| compound | space group | case | method | remark | top zone-centre optical mode [cm-1] |
|---|---|---|---|---|---|
| Sr2PdHgO4 | P4/mmm | - | SevenNet-0 (machine-learned potential) | without LO-TO splitting | 645 |
| AgLiGeS3 | #4 | - | PET-MAD-S 1.6 (machine-learned potential) | without LO-TO splitting | 418 |
| Zr2Ag | #139 | - | PET-OMat-S (machine-learned potential) | without LO-TO splitting | 192 |
| Rb2Se | #225 | using the Rb2S cell parameters | SevenNet-0 (machine-learned potential) | without LO-TO splitting | 96 |